First-principles data

With r2SCAN, we obtain for a Pd interstitial in wurtzite aluminium nitride (P6$_3$mc) (remark: the spin is unsure; a lower state may be missing) a local moment on the Pd atom (charge +3, in its PAW sphere) of 0.34 μB, a local moment on the Pd atom (charge +2, in its PAW sphere) of 0.90 μB and a local moment on the Pd atom (charge +1, in its PAW sphere) of 0.51 μB.